Simulation summary

Formula & Space group & Case & Method & Remark & Result & measured \\
\hline
Li13P4N10Br3 & Fm-3m & (100) surface & r²SCAN & may be polar & surface energy 1.3 J/m² & - \\
Y$_2$ReC$_2$ & Pnma & - & r²SCAN & - & formation energy -0.6 eV per atom & - \\
C6H5O4N2F & P21/c & - & r2SCAN+rVV10 & - & shear modulus 8 GPa; Young's modulus 21 GPa & - \\
LuScTa$_2$O$_8$ & P2 & - & r²SCAN & - & volume 12 Å³ per atom & - \\
TcAlGe & I4/mmm & - & HSE06 & - & calculated band gap 0.0 eV & - \\
NaZr$_3$Te$_6$ & P$\bar{3}$m1 & - & rev-vdW-DF2 & - & formation energy -0.9 eV per atom & - \\
In$_2$GeSe & I$\bar{4}$2d & - & mBJ & - & calculated excess of the least direct gap over the band gap in mBJ 0.00 eV & - \\
Ti$_2$AlSb$_3$ & P$\bar{4}$m2 & - & r²SCAN & - & formation energy -0.4 eV per atom & - \\
Ca$_2$Au$_6$Sb & P$\bar{3}$ & Vac$_{Ca}^{×}$, Ca-rich limit & r²SCAN & - & formation energy 3.2 eV & - \\
Hf$_3$BN$_2$ (103) & Immm & - & r²SCAN & - & surface energy 1.7 J/m² & - \\
GaAl3O6 & R-3 & (11-26) surface & r²SCAN & - & surface energy 1.8 J/m² & - \\
Ba$_3$Ir$_2$O$_7$ & I4/mmm & - & a learned potential, on slabs that it relaxed and DFT didn't & - & mean surface energy of the equilibrium shape, from slabs that a learned potential relaxed and DFT didn't 0.83 J/m²; share of the equilibrium shape on its main form of face, from slabs that a learned potential relaxed and DFT didn't 50 %; flatness of the equilibrium shape, from slabs that a learned potential relaxed and DFT didn't 1.862; elongation of the equilibrium shape, from slabs that a learned potential relaxed and DFT didn't 1; sphericity of the equilibrium shape, from slabs that a learned potential relaxed and DFT didn't 0.83 & - \\
sillenite-type Bi$_{12}$GeO$_{20}$ & - & - & r2SCAN+rVV10 & - & shear modulus 37 GPa; Young's modulus 94 GPa & shear modulus = 32 GPa, Young's modulus = 82 GPa \\
ZrCrSi & Pnma & - & r²SCAN & - & formation energy -0.6 eV per atom & - \\
VSiAs & P4/nmm & - & r²SCAN & - & density 5.98 g/cm³; energy above competing phases 16 meV/atom; cohesive energy 4.53 eV/atom; states at Fermi level 0.16 per eV per atom & - \\
Na$_2$Pb$_2$S$_3$ & R$\bar{3}$m & - & r2SCAN+rVV10 & - & net magnetic moment 0.0 μB per atom & - \\
ThSiO4 & P21/c & (100) surface & r²SCAN & - & surface energy 0.9 J/m² & - \\
NaTaN$_2$ & R$\bar{3}$m & - & r2SCAN+rVV10 & - & shear modulus 111 GPa; Young's modulus 267 GPa & - \\
ordered ZnSe$_{0.75}$S$_{0.25}$ & P$\bar{4}$3m & - & r²SCAN & - & density 5.02 g/cm³; energy above competing phases 7 meV/atom; cohesive energy 2.93 eV/atom & - \\
ReTeSe & F-43m & (100) surface & r²SCAN & - & work function 4.7 eV & - \\
Y$_2$AlGe$_3$ (211) & Pnma & - & r²SCAN & - & surface energy 0.9 J/m² & - \\
ZnTe & F-43m & - & HSE06 with spin-orbit coupling where it matters, averaged at 300 K, over all directions & - & mean hole mass in HSE06 0.47 mₑ & hole mass = 0.65 m_e (zincblende) \\
Y$_3$RuGa$_3$ & C2/m & - & r²SCAN & - & formation energy -0.7 eV per atom & - \\
InAl$_2$N$_3$ & Cmc2$_1$ & - & r²SCAN & - & formation energy -1.1 eV per atom & - \\